Simulation summary

## a-InGaZnO (In:Ga:Zn = 5:1:6), In atom (bonded to 6 O; 2.61 Å from the defect) at interstitial H (charge -1; as a hydroxyl; nearest metals In at 2.6 Å, In at 2.7 Å, In at 2.7 Å, Zn at 2.8 Å and Ga at 2.9 Å)
r2SCAN results
remark: such values missed their lab check, which had only other elements; a learned potential made the glass; metals trap two of the electrons, and in HSE06 such forms are almost never as stable as charge +1; includes a lasting rearrangement of the glass
¹¹⁵In quadrupolar coupling constant C_Q: 138 MHz
quadrupolar asymmetry: 0.08

## a-InGaZnO (In:Ga:Zn = 3:1:2), In atom (bonded to 6 O at 2.14 to 2.23 Å), non-defective cell, melt-quench realization 7
HSE06 on r2SCAN geometries results
remark: such values missed their lab check, which had only other elements; a learned potential made the glass; the sign means little, as η is near 1
¹¹⁵In quadrupolar coupling constant C_Q: -118 MHz